According to r²SCAN, intermetallic Ta3Ru2Pt [Cmmm] has a permittivity at 633 nm (ε1) of 7.4 and a permittivity at 633 nm (ε2) of 24.
At the r²SCAN level, Pd3CrSe4 (palladium chromium selenide) [P-43m] (remark: With all its spins parallel, the crystal lies 0.45 meV per spin above this order in r2SCAN, which is far less than in the model. So its spins don't follow the model, and none of these values can be relied on) shows a Curie Weiss temperature of -85 K.
According to r²SCAN, 6H-perovskite Ba3HoRu2O9 has an electron density of states mass of 14 m_e, an effective density of conduction states at 300 K of 1.4e+21 per cm³, a distance to the next conduction band of its spin of 0.00 eV, a hole mass of 4.5 m_e, a hole density of states mass of 6.0 m_e and an effective density of valence states at 300 K of 3.7e+20 per cm³.
At the r²SCAN+rVV10 level, Rb2AmBr6 (rubidium americium bromide) [C2/m] shows an energy above hull of 49 meV/atom, a cohesive energy of 3.18 eV/atom, a density of 4.79 g/cm³ and a formation energy with spin-orbit coupling of -1.745 eV/atom.
At the r²SCAN level, AgScF4 (silver scandium fluoride) [Cmmm] shows a formation energy of -3.16 eV per atom.
According to r²SCAN, intermetallic La2ScGa [P21/m] has an absorption of a small sphere in water (400 to 700 nm) of 15 μm²/μm³ and an absorption of a small sphere in water (700 to 1350 nm) of 4.2 μm²/μm³.
According to r²SCAN+rVV10, TeBr4 [C2/c] has a mean Bader basin volume (Te) of 20.3 Å³ and a mean Bader basin volume (Br) of 36.6 Å³.
According to r²SCAN, Ti3B3N [Cmcm] has a unscreened plasma energy of free electrons of 2.99 eV, a least unscreened plasma energy over polarisations of 2.35 eV, a sunlight absorbed by an opaque piece of 44 %, a daylight through a 10 nm film of 22 % and a mean interband ε2 from 800 to 2500 nm of 39.
At the r²SCAN level, LiPdGaF6 (lithium palladium gallium fluoride) [P-31c] shows a distance to the next valence band of its spin of 0.00 eV.
According to r²SCAN, Nb12WAl3 [Pmmm] has a formation energy of -0.19 eV per atom.
According to r²SCAN+rVV10, C11H9CuN2O6P [P-1] has a formation energy of -0.53 eV per atom.
At the r²SCAN+rVV10 level, Bi3SbAs4 [Pm-3m] shows a reflectance (450 nm) of 94 %, a reflectance (550 nm) of 94 %, a reflectance (633 nm) of 93 % and a reflectance (650 nm) of 93 %.
At the r²SCAN+U level, ZnCoCm2O6 [R-3] shows a field gradient Vzz (Zn) of 1.47 ×10²¹ V/m², a field gradient's asymmetry (Zn) of 0.00, a quadrupole coupling size (Zn) of 4.34 MHz, a highest NQR line (Zn) of 1.30 MHz, a field gradient Vzz (Co) of 13.9 ×10²¹ V/m² and a field gradient's asymmetry (Co) of 0.00.
At the r²SCAN level, SmNiSi2 [Cmcm] shows a mean interband ε2 from 800 to 2500 nm of 19.
At the r²SCAN level, BaSrAuGeSi2 [Fmmm] shows a plasma frequency of 1.48 eV, a rms Fermi velocity of 3.41 ×10⁵ m/s, a resistivity times mean free path of 84.9 ×10⁻¹⁶ Ω m², a lowest plasma frequency of 0.99 eV, a highest plasma frequency of 2.07 eV and a resistivity times mean free path along best axis of 44.1 ×10⁻¹⁶ Ω m².
At the r²SCAN level, Sr2AlTiS5 [Cmc21] shows a nearest neighbours (Al–S) of 2.20 Å, a nearest neighbours (Ti–S) of 2.35 Å and a nearest neighbours (Sr–S) of 2.98 Å.
At the r²SCAN level, intermetallic Mg3PtSn [C2/m] shows a colour CIELAB (L*) of 81, a colour CIELAB (a*) of 0.00, a colour CIELAB (b*) of -3 and a colour CIELAB (C*) of 3.
According to r²SCAN, intermetallic Fe2Pt3Cu [P4/mmm] has an interband ε2 (3 eV) of 16 and an interband ε2 (5 eV) of 6.0.
According to r²SCAN+rVV10, La4BiSb2N2 [C2/m] has an interband ε2 (0.5 eV) of 8.3, an interband ε2 (0.75 eV) of 2.6, an interband ε2 (1 eV) of 4.2, an interband ε2 (1.25 eV) of 4.4, an interband ε2 (1.5 eV) of 5.5 and an interband ε2 (2 eV) of 16.
At the r²SCAN level, intermetallic MnZn15 [P-6m2] shows a site moments (Mn) of 3.57 μB.
According to r²SCAN, Sc4SbPTe2 [P2/m] has an interband ε2 (3 eV) of 9.7 and an interband ε2 (5 eV) of 8.6.
According to r²SCAN, intermetallic Nb2Ni4Zn3 [P-3m1] has an interband ε2 (3 eV) of 22 and an interband ε2 (5 eV) of 6.7.
According to r²SCAN, MgHf5N6 [C2/m] has a reflectance (450 nm) of 54 %, a reflectance (550 nm) of 79 %, a reflectance (633 nm) of 84 % and a reflectance (650 nm) of 84 %.
At the r²SCAN level, Ca3Zn2Si2 (calcium zinc silicide) [C2/m] shows a states at the Fermi level per eV per atom of its element (Ca 3d) of 0.38, a states at the Fermi level per eV per atom of its element (Zn 3d) of 0.006 and a states at the Fermi level per eV per atom of its element (Si 3p) of 0.36.